With HSE06, we obtain for P at the Si position paired with C at the N position in β-silicon nitride (charge +1, spin 1/2, on the N site with 3 Si at a mean 1.73 Å, about Cs symmetry, nucleus: P with 3 N at 1.66 Å and 1 C at 1.74 Å, part of the defect, 1.74 Å from the atom with the most spin) (remark: the isotropic part lacks core polarization) an isotropic hfcc a(³¹P) of -91.2 MHz and a b(³¹P) (A∥ = a + 2b) of 4.79 MHz. With r²SCAN, we obtain for an O atom (bonded to 1 In and 2 Ga; 3.19 Å from the defect) at interstitial H (charge -1; as a hydroxyl; nearest metals Zn at 2.5 Å, In at 2.7 Å, In at 2.7 Å, Ga at 2.9 Å and Ga at 3.6 Å) in low-density a-InGaZnO4 (ρ = 4.75 g/cm³) (remark: such values missed their lab check; a learned potential made the glass; it may ionize in a larger cell; metals trap two of the electrons, and in HSE06 such forms are almost never as stable as charge +1) a C_Q (e²qQ/h) of ¹⁷O of 4.20 MHz and an electric-field-gradient (EFG) asymmetry η of 0.67. Calculations on the mean line of the regular O atoms 3 to 5.5 Å from the metal in the amorphous HfO2 in a stack of amorphous HfO2 between TiN(001) electrodes with PBEsol on r2SCAN geometries (remark: one small model of the interface; the stack has a lower, rebuilt form) yield an atom-to-atom standard deviation σ of the O 1s chemical shift (initial state) of 0.25 eV. Calculations on an In atom (bonded to 5 O; 3.74 Å from the defect) at interstitial H (charge -1; as a hydroxyl; nearest metals Zn at 2.5 Å, In at 2.5 Å, In at 2.5 Å, In at 2.7 Å and Zn at 2.9 Å) in In-Ga-Zn oxide (amorphous, 4:2:3 metal atomic ratio) with LAK on r2SCAN geometries (remark: such values missed their lab check, which had only other elements; a learned potential made the glass; it may ionize in a larger cell; metals trap two of the electrons, and in HSE06 such forms are almost never as stable as charge +1) yield a ¹¹⁵In nuclear quadrupole coupling constant (C_Q) of 224 MHz. With rev-vdW-DF2, we obtain for O3 adsorbed on W(110)-(2×1)-O with 0.5 ML O in threefold hollows (coverage 0.88 per nm², reacted: split into 3 × O (on W), 2 O-O bonds opened) a shortest bond length between an O atom of the adsorbate and an W atom of the surface of 2.00 Å. Calculations on polar orthorhombic (Pca21) HfO2 with Te on 3.12% of the cation sites (stress-free, one quasi-random Hf31TeO64 cell, uniform polarization reversal with the polar and spacer layers swapping roles) with HSE06 on r2SCAN+rVV10 geometries yield a calculated electronic band gap (at the transition state) of 5.07 eV. With harmonic transition-state theory on optB88-vdW//rev-vdW-DF2, we obtain for Ta(CH3)3* → Ta(CH3)2* + CH3* on Si-terminated TaSi2(10-12) (remark: the same calculation in rev-vdW-DF2 missed its lab check on barriers; the surface itself rearranges) a 200 °C forward rate constant, log10(k/s⁻¹) of 9.1, a 300 °C forward rate constant, log10(k/s⁻¹) of 9.9 and a 400 °C forward rate constant, log10(k/s⁻¹) of 10.5. With harmonic transition-state theory on RPBE//rev-vdW-DF2, we obtain for the reaction MoH2Cp2* → MoH2(cyclo[CCHCHCHCH])(Cp)* + H* on Mo(110) precovered with 4.6 NH per nm² (1.75 nm² cell) (remark: may be too fast, as any rise to the separated fragments isn't counted) a 200 °C forward rate constant, log10(k/s⁻¹) of 1.8, a 300 °C forward rate constant, log10(k/s⁻¹) of 3.8, a 400 °C forward rate constant, log10(k/s⁻¹) of 5.3 and a log10 of the probability of reaction per impinging gas molecule at 300 °C, provided the layer does not block it of -0.1. With transition-state theory on rev-vdW-DF2//r2SCAN+rVV10, we obtain for the reaction O-H* + Ru(C6H6)(chd) → O-Ru(C6H6)(chd·H)* (Ru(C6H6)(chd) = (benzene)(1,3-cyclohexadiene)ruthenium) on amorphous Al2O3 with 7.2 OH per nm² (1.11 nm² cell, gas at 10 Pa) (remark: this method missed its lab check on sticking probabilities; a lower path may exist; one patch of a glass that a learned potential made; other bonds change too; the slab has a lower form) a log10 k_r (reverse reaction, k_r in s⁻¹) at 250 °C of 5.9. Calculations on gaseous SnMe2 (name: dimethyltin) with binary-encounter-Bethe (BEB) theory on Hartree-Fock orbitals with an ωB97M-V threshold (remark: not checked against measurements) yield a Maxwellian EII rate coefficient at kT_e = 2 eV of 8e-16 m³/s, a Maxwellian EII rate coefficient at kT_e = 3 eV of 4.5e-15 m³/s, a Maxwellian EII rate coefficient at kT_e = 5 eV of 2.2e-14 m³/s and a Maxwellian EII rate coefficient at kT_e = 10 eV of 9.2e-14 m³/s. Calculations on gaseous SeHCl (name: chlorohydridoselenium) with r2SCAN-D4//ωB97X-D3(BJ) (remark: not checked against measurements) yield a vertical ionization energy of 9.40 eV, an ionization energy (adiabatic) of 9.34 eV, a vertical electron affinity of 0.52 eV and an anion VDE of 3.07 eV. Calculations on a surface Al atom (bonded to 6 Ni and 2 Al, and to N of the adsorbate; 0.2 Å above the adsorbate-free surface's top heavy atom) beside intact adsorbed pyridine on bare NiAl (110) substrate (coverage 1.08 per nm²) with RPBE ΔSCF on r2SCAN+rVV10 geometries (remark: its lab check passed, but had no case like this; its calibration, in a metal, may not carry over) yield an Al 2p3/2 core-level binding energy (CLBE, Fermi-level reference, aligned to one measured peak) of 72.78 eV. With LC-ωPBE-D3(BJ)/SMD//B3LYP-D4, we obtain for B–O bond cleavage in B(OH)2-OSi(OH)3 (a borosilicate glass cluster model) by H3PO4 in aqueous solution (3 further explicit waters, etchant at 1 mol/L, associative path) (remark: this method missed its lab check; the change with temperature is unreliable) a log10 of the pseudo-first-order Eyring rate constant per bond in s⁻¹ at 80 °C and 1 mol/L etchant of 3.8 and a log10 of the pseudo-first-order Eyring rate constant per bond in s⁻¹ at 160 °C and 1 mol/L etchant of 3.5. With r2SCAN ΔSCF on HSE06 geometries, we obtain for the mean line of the regular Hf atoms inside the amorphous HfO2 in a stack of amorphous In3GaZn2O8 with an amorphous HfO2 overlayer (remark: one small model of the interface) a Hf 4f binding energy measured from the amorphous In3GaZn2O8 valence-band maximum minus that of gaseous HfF4 measured from the vacuum level of -10.42 eV. Calculations on surface-bound AlCl3F on aluminum-terminated RuAl(100) with rev-vdW-DF2 yield a closest Al(ads)–Ru(surf) contact of 2.58 Å, a shortest Al-Al bond length at the adsorbate/surface interface of 2.73 Å, a closest Cl(ads)–Al(surf) contact of 2.34 Å, a closest F(ads)–Al(surf) contact of 1.85 Å, a length of the longest Al-Cl bond within the adsorbed species of 2.43 Å and a length of the Al–F bond in the adsorbed state of 1.88 Å. Calculations on C2H2 adsorbed on Si-terminated C54-TiSi2(111) with detailed balance with unit sticking on r2SCAN+rVV10//rev-vdW-DF2 (remark: the same calculation in rev-vdW-DF2 missed its lab check on binding energies) yield a lg(k_des/s⁻¹) at T = 200 °C of -9.9, a lg(k_des/s⁻¹) at T = 300 °C of -5.1 and a lg(k_des/s⁻¹) at T = 400 °C of -1.9. Calculations on hydrogen abstraction from NH3* by hfac* yielding NH2* and Hhfac* on the (111) face of rhodium (Hhfac: hexafluoroacetylacetone (enol), hfac: hexafluoroacetylacetonate) with rev-vdW-DF2 (remark: this method missed its lab check; a lower minimum lies just before the saddle) yield an E_act vs. separately adsorbed reactants of 0.83 eV. Calculations on the reaction SiH3CH3(g) → SiH2CH3* + H* (dissociative adsorption; SiH2CH3 goes to the Ge atom and H to the Si atom) at two bonded surface atoms (bare Si and bare Ge) on H-covered Si(110) surface, apart from the reacting sites (1.25 nm² cell) with transition-state theory on HSE06-D3(BJ)//r2SCAN+rVV10 with a CCSD(T) cluster correction (remark: r2SCAN+rVV10 missed its lab check on barriers) yield a log10 k (s⁻¹) for barrier crossing from the adsorbed state, 800 °C of 9.7 and a log10 k (s⁻¹) for barrier crossing from the adsorbed state, 1000 °C of 10.1. Calculations on AlPtZr (P-62c) with r²SCAN yield an a-axis length of 7.094 Å and a cell length c of 7.324 Å. Calculations on atomic Ru incorporated interstitially in silicon-rich a-SiN:H ([H] = 13 at.%) (charge 0, mean over cells' lowest sites) with r²SCAN (remark: not checked against measurements; the glass is a bond-switching model) yield a formation energy in the Ru-rich limit (bulk Ru reference) of 0.48 eV and a solution energy relative to an isolated Ru atom of -5.79 eV. Calculations on gaseous AsH(OMe)⁻ (singlet, anion of: hydrido(methoxo)arsenic) with ωB97X-D3(BJ) yield a distance between the central As atom and a coordinating H atom of 1.547 Å, an As–O separation of 1.876 Å and a H-As-O bond angle of 95 °. Calculations on gaseous ZnHF (name: fluorohydridozinc) with ωB97X-D3(BJ) yield a Hirshfeld charge on Zn of 0.52 e, a Hirshfeld charge on H of -0.13 e and a Hirshfeld charge on F of -0.39 e. With transition-state theory on ωB97M-V//PBE0-D3(BJ), we obtain for the gas-phase reaction BMe2(OtBu) → BMe2(OH) + Me2C=CH2 (remark: not checked against measurements) a common logarithm of the unimolecular rate coefficient in the high-pressure limit (s⁻¹), 200 °C of -11.4, a common logarithm of the unimolecular rate coefficient in the high-pressure limit (s⁻¹), 300 °C of -6.9 and a common logarithm of the unimolecular rate coefficient in the high-pressure limit (s⁻¹), 400 °C of -3.8. Calculations on an isolated pair of neutral Ge and Os atoms (lowest electronic state found, spin-unrestricted) with scalar-relativistic r2SCAN (remark: spin-contaminated, so the true ground state's may differ) yield a net number of unpaired spins at a separation of 1.3 Å of 0.00.